Simulation summary

With HSE06 hybrid DFT, we obtain for NdZnAsO (#129) a undoped Seebeck coefficient (a, 900 K) of -163 μV/K and a undoped Seebeck coefficient (c, 900 K) of -440 μV/K. Calculations on 3R-MoS2 (R3m) with HSE06 + SOC yield a undoped Seebeck coefficient (900 K) of -53 μV/K. Calculations on AgAuIn2O4 (P-6m2) with HSE06 + SOC yield a undoped Seebeck coefficient (a, 600 K) of 18 μV/K, a undoped Seebeck coefficient (a, 900 K) of 15 μV/K, a undoped Seebeck coefficient (c, 600 K) of -534 μV/K and a undoped Seebeck coefficient (c, 900 K) of -377 μV/K. Calculations on Hg2GeSiP4 (#82) with r2SCAN + SOC (remark: The undoped crystal's own electrons and holes change the coefficient by 10 μV/K or more up to 10¹⁸ per cm³ at 900 K, and the second set's often at heavier doping and lower temperature too. Those values hang on the gap, and on giving electrons and holes the same relaxation time. r2SCAN usually makes a gap too narrow. HSE06 gives these bands a gap of 1.43 eV) yield a undoped Seebeck coefficient (a, 600 K) of -486 μV/K, a undoped Seebeck coefficient (a, 900 K) of -331 μV/K, a undoped Seebeck coefficient (c, 600 K) of -347 μV/K and a undoped Seebeck coefficient (c, 900 K) of -246 μV/K.